formula, space group, method, mean interband ε2 from 800 to 2500 nm
CaMgCu₂Ge₂, "P3̄m1, trigonal", DFT (r2SCAN), 20
MgZr₃As₄, "Cmmm, orthorhombic", DFT (r2SCAN), 11